compound & system & functional & remark & valence band maximum of the slab's upper half relative to vacuum [eV] & conduction band minimum of the slab's upper half relative to vacuum [eV] \\
\hline
SrO-terminated, hydroxylated and reconstructed tetragonal SrTiO₃(001) surface with two-Sr-bridging OH and lattice OH, after exchanging 5.0 OH per nm² for Cl & A = 1.21 nm² per surface cell & r2SCAN+rVV10 & a rebuilt layer, which a real surface needn't reach & -6.57 & -3.95 \\
initially bare rutile SnO2(110), after replacing 1.6 O per nm² by 2 F each & 1.29 nm² cell & r2SCAN+rVV10 & sensitive to the slab's thickness & -8.48 & -6.94 \\
initially bare diamond(100), with symmetric dimers (2×1), after adsorbing 15.8 Cl per nm² & 1.01 nm² cell & r2SCAN+rVV10 & a rebuilt layer, which a real surface needn't reach; r2SCAN+rVV10's magnetism here may be an artefact; this method missed its lab check on level shifts & -5.42 & -4.67 \\
HBr-covered hexagonal La₂O₃(0001) (7.5 HBr per nm², starting from the bare surface) & A = 1.20 nm² per surface cell & r2SCAN+rVV10 & a rebuilt layer, which a real surface needn't reach & -7.03 & -2.58 \\
α-quartz SiO2(10-10) with 7.6 vicinal silanols per nm², after replacing 5.3 OH per nm² by Cl & A = 1.31 nm² per surface cell & r2SCAN+rVV10 & - & -8.18 & -1.41 \\
Ge(100)-(2×1), with one H on each dimer atom, after adsorbing 4.7 HCl per nm² & 1.28 nm² cell & r2SCAN+rVV10 & a rebuilt layer, which a real surface needn't reach; this method missed its lab check on level shifts & -5.98 & -4.38 \\
fluorinated anatase TiO2(101), with 5.2 terminal F and 5.2 bridging F per nm², after adsorbing 0.9 HF per nm² & A = 1.16 nm² per surface cell & r2SCAN+rVV10 & - & -9.56 & -6.72 \\